{"compound": "HfVF8", "space_group": "Cmmm", "method": "r²SCAN+rVV10", "ρ [g/cm^3]": 5.19, "formation energy ΔE_cp relative to the most competing phases [meV per atom]": 75, "cohesive energy per atom [eV/atom]": 5.42}
{"compound": "FrFeSn2O6", "space_group": "P2/m", "method": "r²SCAN+U", "largest atomic magnetic moment [μB]": 4.00, "net magnetization [T]": 0.00, "energetic preference for ferromagnetism over the lowest-lying alternative ordering [meV per magnetic atom]": -6}
{"compound": "Co4AlSi2P", "space_group": "P1", "method": "PBE", "formation energy from the elements [eV/atom]": -0.56}
{"compound": "AgAuGa2O4", "space_group": "R3m", "method": "r2SCAN", "ρ [g/cm^3]": 8.79, "formation energy ΔE_cp relative to the most competing phases [meV per atom]": 4, "cohesive energy per atom [eV/atom]": 4.29}
{"compound": "NiFeO(SO4)", "space_group": "C2/c", "method": "r²SCAN+U", "magnetic moment per atom [Bohr magnetons per atom]": 0.00}
{"compound": "Fe2OF4", "space_group": "Cc", "method": "r²SCAN+U", "formation energy from the elements [eV/atom]": -2.38}
{"compound": "Pb2SnIF5", "space_group": "Cm", "method": "r2SCAN", "magnetic moment per atom [Bohr magnetons per atom]": 0.00}
{"compound": "Rb6O(O2)2", "space_group": "R-3", "method": "G₀W₀@r²SCAN", "minimum direct band gap E_g (G0W0 on r2SCAN) [eV]": 3.44, "r2SCAN-based G0W0 direct–fundamental gap difference [eV]": 0.00}
{"compound": "KBa2Zn2N3", "space_group": "I4/mmm", "method": "r2SCAN", "magnetic moment per atom [Bohr magnetons per atom]": 0.00}
{"compound": "V3Cr2B12", "space_group": "P6/mmm", "method": "r2SCAN", "formation energy from the elements [eV/atom]": -0.53}
{"compound": "Y7Te8I5", "space_group": "Cm", "method": "r²SCAN+D4", "magnetic moment per atom [Bohr magnetons per atom]": 0.00}
{"compound": "cesium vanadium trichloride (CsVCl3)", "space_group": "P6_3/mmc", "method": "r²SCAN+U", "energy difference ΔE = E(AFM) − E(FM) with both states in the same structure [meV per magnetic atom]": -120.3, "Δ(E_↑↓ − E_↑↑) per 1% increase in cell volume [meV per magnetic atom]": 2.82, "(V_↑↑ − V_↑↓)/V_↑↓ [%]": 1.79, "moment magnitude with parallel spin alignment relative to that with antiparallel alignment": 1.02, "absolute value of the change in E(↑↓) − E(↑↑) for a volume expansion of 1% [meV per magnetic atom]": 2.82, "magnitude of the volume change needed to make the two magnetic orders degenerate [%]": 37.5}